Task: estimate the HSE06+D3(BJ) result for the neutral H interstitial in ZnSb2Te (R3m) (pure-element reservoirs, 28-atom supercell) (remark: doubtful: it includes the strain energy of another functional's geometry).
Answer: formation energy E_f 1.19 eV

Q: What does hybrid DFT (HSE06) give for a neutral Zr vacancy defect (site 2 of 2) in MgZr6Sn (P-6m2) (pure-element reservoirs, 24-atom supercell) (remark: doubtful: it includes the strain energy of another functional's geometry)?
A: The formation energy E_f is 2.31 eV.

Q: What does r2SCAN+SOC give for a neutral In-on-Pt antisite (next to 1 Hf, 3 In, 4 Pt and 3 Sc) in ScHfPt4In2 (P-6m2) (pure-element reservoirs, 32-atom supercell) (remark: doubtful: it includes the strain energy of another functional's geometry)?
A: The formation energy E_f is 0.98 eV.

Task: estimate the DFT (r2SCAN) result for the neutral O interstitial in La3CrAlS7 (P63) (pure-element reservoirs, 24-atom supercell) (remark: doubtful: the cells may differ in a second way, such as a distortion that only some of them made, so their differences needn't come from the stated change).
Answer: formation energy E_f -0.93 eV

Task: estimate the DFT (r2SCAN) result for the neutral C interstitial in Sr2Ti2O5 (P4/mmm) (pure-element reservoirs, 36-atom supercell).
Answer: formation energy E_f 0.80 eV

Q: What does DFT (r2SCAN) give for a neutral Sc vacancy defect (site 1 of 5) in MgSc14Hf (P4/mmm) (pure-element reservoirs, 32-atom supercell)?
A: The formation energy E_f is 1.87 eV.

Q: What does MACE-MPA-0 (machine-learned potential) give for a neutral S vacancy in Sc2TeS (P63/mmc) (32-atom cell, from the pure elements)?
A: The formation energy E_f is 4.32 eV.

Task: estimate the r2SCAN+SOC result for a neutral Si-on-Ge antisite (site 1 of 2) in GeSi7 (R3m) (48-atom cell, Ge-rich) (remark: doubtful: it includes the strain energy of another functional's geometry).
Answer: formation energy E_f -0.05 eV

Task: estimate the optPBE-vdW result for a neutral S vacancy (site 6 of 8) in TaW2MoS8 (P1) (24-atom cell, from the pure elements) (remark: doubtful: it includes the strain energy of another functional's geometry).
Answer: formation energy E_f 2.79 eV

Q: What does DFT (r2SCAN) give for a neutral Pd vacancy defect (next to 1 Al, 7 Au and 5 Pd) in Pd6Au5Al (Immm) (pure-element reservoirs, 24-atom supercell)?
A: The formation energy E_f is 0.97 eV.

Q: What does DFT (PBEsol) give for a neutral F vacancy defect (4-fold site) in Li2BF5 (I41/amd) (pure-element reservoirs, 32-atom supercell)?
A: The formation energy E_f is 6.89 eV.

Task: estimate the DFT (PBEsol) result for a neutral Ta-on-Ti antisite (next to 4 Ge and 6 Si) in Ti3TaGe2Si6 (C222) (pure-element reservoirs, 48-atom supercell).
Answer: formation energy E_f 0.42 eV

Q: What does r2SCAN+rVV10 give for a neutral Fe vacancy defect in HfFe4Pd (F-43m) (pure-element reservoirs, 24-atom supercell)?
A: The formation energy E_f is 1.80 eV.

Task: estimate the r2SCAN+SOC result for a neutral Pt vacancy (4-fold site) in SrPt2GaGe (P4/nmm) (30-atom cell, from the pure elements) (remark: doubtful: it includes the strain energy of another functional's geometry).
Answer: formation energy E_f 1.12 eV

Q: What does r2SCAN+D3(BJ)-ATM give for a neutral N vacancy defect in NaSr4B3N6 (Im-3m) (pure-element reservoirs, 28-atom supercell)?
A: The formation energy E_f is 4.33 eV.

Q: What does SevenNet-0 (machine-learned potential) give for a neutral Ni-on-Ru antisite (next to 1 Ni, 5 Ru and 7 Ta) in Ta5Ru6Ni (Immm) (pure-element reservoirs, 24-atom supercell)?
A: The formation energy E_f is 0.59 eV.